Calculated properties

pristine Ni(111), ordered monolayer of the phosphonic acid C7H9O3P (R-PO(OH)2 → RPO3H* + ½ H2, R = benzyl), 3.21 molecules per nm², 1 per cell by rev-vdW-DF2 (remark: this kind of calculation missed its lab check; such tilts were far too large) => tilt of the tails from the surface normal 71 degrees